optB88-vdW//rev-vdW-DF2 gives an adlayer of RuCp on Al/Ru-terminated RuAl(110) (1.01 nm² cell) (remark: not checked against measurements) an average formation energy per adsorbate with respect to solid Ru, CH4 gas and H2 gas, 1.0 adsorbates/nm² of 4.86 eV, an average formation energy per adsorbate with respect to solid Ru, CH4 gas and H2 gas, 2.0 adsorbates/nm² of 4.89 eV, an average formation energy per adsorbate with respect to solid Ru, CH4 gas and H2 gas, 3.0 adsorbates/nm² of 4.98 eV and an average formation energy per adsorbate with respect to solid Ru, CH4 gas and H2 gas, 3.9 adsorbates/nm² of 5.00 eV.

rev-vdW-DF2 predicts that an adlayer of HfCp on Si-terminated HfSi(210) (axes b < c < a) (cell cross-section 2.14 nm^2) (remark: not checked against measurements) has an average formation energy per adsorbate with respect to solid Hf, CH4 gas and H2 gas, 0.5 adsorbates/nm² of 4.37 eV, an average formation energy per adsorbate with respect to solid Hf, CH4 gas and H2 gas, 3.3 adsorbates/nm² of 4.23 eV, an average formation energy per adsorbate with respect to solid Hf, CH4 gas and H2 gas, 3.7 adsorbates/nm² of 4.21 eV, an average formation energy per adsorbate with respect to solid Hf, CH4 gas and H2 gas, 4.2 adsorbates/nm² of 4.43 eV and an average formation energy per adsorbate with respect to solid Hf, CH4 gas and H2 gas, 4.7 adsorbates/nm² of 4.61 eV.

r2SCAN+rVV10//rev-vdW-DF2 predicts that an adlayer of CH3C on Al-terminated D023-ZrAl3(110) (1.47 nm² cell) (remark: not checked against measurements; may be too high, as it was run without spin) has an adlayer formation energy per adsorbate at 0.7/nm², with gaseous CH4 and H2 as reference states of 2.14 eV, an adlayer formation energy per adsorbate at 2.7/nm², with gaseous CH4 and H2 as reference states of 2.32 eV, an adlayer formation energy per adsorbate at 4.1/nm², with gaseous CH4 and H2 as reference states of 2.35 eV, an adlayer formation energy per adsorbate at 5.4/nm², with gaseous CH4 and H2 as reference states of 2.40 eV and an adlayer formation energy per adsorbate at 6.8/nm², with gaseous CH4 and H2 as reference states of 2.45 eV.

optB88-vdW//rev-vdW-DF2 predicts that atomic P adlayer on Al-terminated Ni2Al3(10-11) (cell cross-section 1.21 nm^2) (remark: not checked against measurements) has an adlayer formation energy per adsorbate at 10.8/nm², with gaseous PH3 and H2 as reference states of -0.79 eV, an adlayer formation energy per adsorbate at 12.4/nm², with gaseous PH3 and H2 as reference states of -0.67 eV and an adlayer formation energy per adsorbate at 13.2/nm², with gaseous PH3 and H2 as reference states of -0.62 eV.